Crystal, Case, Functional, Remark, Result
α-cristobalite SiO2(101) with 4.9 single silanols per nm², "reaction O-SiMe3* + ZrCl4 → O-ZrCl3* + SiMe3Cl (inhibitor's displacement; following O-H* + SiMe3(NMe2) → O-SiMe3* + HNMe2; the grafted Si is bonded to one O of the surface), 1.63 nm² cell", transition-state theory on HSE06-D3(BJ)//r²SCAN+rVV10, not checked against measurements; a higher saddle may lie on the way, "lg(r/s⁻¹) per free surface site, gas → TS, 1 Torr, 200 °C -9.4; lg(r/s⁻¹) per free surface site, gas → TS, 1 Torr, 300 °C -7.9; lg(r/s⁻¹) per free surface site, gas → TS, 1 Torr, 400 °C -6.8; log10 of the rate constant in s⁻¹ from the adsorbed state at 100 °C -14.8; log10 of the rate constant in s⁻¹ from the adsorbed state at 200 °C -9.3; log10 of the rate constant in s⁻¹ from the adsorbed state at 300 °C -5.8"
Si(100)-2×1 with the dangling bond of every dimer atom saturated by one Br, "etch step (*Si)2(*SiBr)SiBr + HF(g) → (*Si)2(*SiBr)SiF + HBr(g) (HF replacing Br), cell area 1.18 nm²", transition-state theory on rev-vdW-DF2//r²SCAN+rVV10, r2SCAN+rVV10 missed its lab check on barriers, common logarithm of the rate in s⁻¹ per empty site for crossing the barrier from the gas at 1 Torr and 25 °C -9.8; common logarithm of the rate in s⁻¹ per empty site for crossing the barrier from the gas at 1 Torr and 250 °C -4.4; common logarithm of the rate in s⁻¹ per empty site for crossing the barrier from the gas at 1 Torr and 600 °C -1.3; log10 of the rate constant in s⁻¹ for reaction from the adsorbed state at 25 °C -2.5